First-principles data

compound	system	theory	remark	result
bare AlN(10-10)	etch step SF6(g) → 3 F (each on 1 Al) + SF3 (on 1 N) (SF6 breaking its S-F bond), 0.93 nm² cell	r²SCAN+rVV10	-	computed thin-slab energy gap before the reaction step, taking surface states into account 3.12 eV; computed gap between the highest occupied and lowest unoccupied levels of the thin slab at the TS, including surface states 0.28 eV; computed post-reaction thin-slab bandgap (products adsorbed, surface states included) 1.02 eV
amorphous SiO2 surface with 4.1 OH groups per square nanometer	reaction O-H* + (O)2Zr(NEtMe)2* → (O)3Zr(NEtMe)* + HNEtMe (later ligand exchange; following O-H* + Zr(NEtMe)4 → O-Zr(NEtMe)3* + HNEtMe and then O-H* + O-Zr(NEtMe)3* → (O)2Zr(NEtMe)2* + HNEtMe; the grafted Zr is bonded to two O of the surface), 1.45 nm² cell	HSE06-D3(BJ)//r²SCAN+rVV10	may be largely strain; one patch of a glass that a learned potential made	computed thin-slab band gap including surface states after the reaction and removal of any gaseous product 5.00 eV; vacuum-referenced highest occupied level of the reacted slab once any volatile product has desorbed -6.51 eV; slab LUMO energy relative to vacuum after the reaction step (any gaseous product removed) -1.51 eV
bare β-Si3N4(0001)	reaction ZrCl4 → ZrCl3* + Cl* (dissociative adsorption), 1.50 nm² cell	HSE06-D3(BJ)//r²SCAN+rVV10	-	computed E_LUMO − E_HOMO of the thin slab before the step (surface states counted) 3.77 eV; pre-reaction HOMO level of the slab relative to E_vac -6.76 eV; pre-reaction slab LUMO (vs. vacuum) -2.99 eV
Ge(111), with one H on each top Ge atom	etch step (*Ge)GeH3 → *GeH + GeH2(g) (GeH2 leaving; once the site has reacted with 2 H2), 1.25 nm² cell	HSE06-D3(BJ)//r²SCAN+rVV10	its k-points omit Γ, so the gap may be too wide; may include the relief of strain in an etched pit	computed thin-slab band gap including surface states after the reaction step and removal of any gaseous product 1.90 eV; vacuum-referenced energy of the slab's highest occupied state after reaction and desorption of any volatile product -4.89 eV; lowest unoccupied energy level of the slab relative to vacuum after the reaction step and removal of any gaseous product -3.00 eV